DFT results

* Mo [Im-3m], Be migration by the vacancy mechanism, on Mo's site, paired with a vacancy of Mo: optB86b-vdW on r²SCAN geometries (remark: not checked against measurements) migration barrier in all three dimensions 1.09 eV, maximum saddle-point energy of the dopant-moving jumps, with the lowest dopant–vacancy pair as zero 0.39 eV, solute–vacancy binding energy (positive = attractive) -0.07 eV
* polar orthorhombic (Pca21) HfO2 with Sn on 6.25% of the cation sites, (001) film at 0% biaxial strain, one quasi-random Hf30Sn2O64 cell, lowest unconstrained path found for polarization reversal in 32 formula units: DFT-PBEsol (remark: not checked against measurements) polarization reversal barrier 36.5 meV per formula unit